We ran r²SCAN on La2Pd3Ge2 (C2/m) and found that its d_NN(Pd–Ge) is 2.59 Å and its d_NN(La–Ge) is 3.09 Å.
We ran r²SCAN on SrAgGa (C2/m) and found that its mean atomic volume is 24.7 Å3/atom.
We ran r²SCAN on Sn15Sr2Ba2 (R-3m) and found that its mean atomic volume is 31.2 Å3/atom.
When PtFe2Mo (I-4m2) is calculated with r²SCAN, the μ_0M_s is 0.83 T and the electron spin polarisation at ε_F is -23 %.